Calculations on PdIrGe4 (space group P4/mmm) (using the IrNiGe4 cell parameters) with PBEsol (remark: without LO-TO splitting) yield an ω_max(Γ) of 252 cm-1.